First-principles data

formula & space group & system & method & remark & result \\
\hline
nickel (Ni) & - & Pb on a lattice site, 1 in 27 & DFT-r2SCAN & doubtful: it includes the strain energy of another functional's geometry & substitution energy 1.83 eV \\
NaLiMnI$_4$ & No. 82 & - & DFT (LDA) & doubtful & electron effective mass 6.47 m_e \\
Sr$_2$Ga$_2$Ge(010) & No. 12 & 8.4 Å film & HISS & doubtful: it includes the strain energy of another functional's geometry & surface energy 0.77 J/m2 \\
Ti2Ge & P31m & Si substituting for Ge (site 1 of 2), 1 in 9 & PET-OMat-S (machine-learned potential) & - & substitution energy -0.28 eV \\
BaN$_3$Cl & No. 11 & - & DFT-PBEsol & - & theoretical band gap 4.03 eV \\
chalcopyrite ZnSnAs2 & I-42d & Pb substituting for Zn, 1 in 8 & DFT-HSE06 & doubtful: it includes the strain energy of another functional's geometry & substitution energy 2.32 eV \\
CoAl$_3$(0001) & No. 194 & 3.7 Å film & DFT-HSE06 & - & work function 4.17 eV \\
potassium dichloroiodate (KICl$_2$) & No. 15 & neutral Cl monovacancy, 32-atom cell, from the pure elements & DFT-PBEsol & - & formation energy 1.79 eV \\
Li$_3$PTe$_4$ & No. 31 & - & SOGGA & - & hole mass (harmonic mean over directions) 1.341 m_e \\
LaCoNiAs$_2$(100) & No. 119 & 8.1 Å film & SevenNet-0 (machine-learned potential) & - & surface energy 0.88 J/m2 \\
CaPt$_3$PdB & No. 191 & - & HISS & - & density of states within about 0.4 eV of the Fermi level 0.319 states/eV per atom; shear modulus (Hill average) 63.24 GPa; Young's modulus (Hill average) 167.8 GPa; elastic constant C11 263.9 GPa; elastic constant C12 116.6 GPa; elastic constant C13 100.5 GPa \\
In$_3$PAs$_2$ & No. 186 & neutral F interstitial, 36-atom cell, from the pure elements & rMS-RPBEl & doubtful: it includes the strain energy of another functional's geometry & formation energy -1.69 eV \\